First-principles data

LuScTa2O8 (Cm, no. 8) (under uniaxial strain of -1% in the [100] direction) was studied in DFT (r2SCAN), where its distance from Lu to its farthest first-shell neighbor equals 2.397 Å and its mean transverse strain ε_trans equals 0.293 %.